Simulation summary

At the r2SCAN level, Al substituting for Si at the Σ3 (111)[1-10] symmetric tilt grain boundary in fluorite NiSi2 (most stable site, one solute atom per 0.88 nm²) shows a shortest Al-Ni distance from the solute of 2.35 Å, a shortest Al-Si distance from the solute of 2.63 Å, a Bader charge of the Al solute of 2.20 e and a Voronoi volume of the Al solute of 14.3 Å³.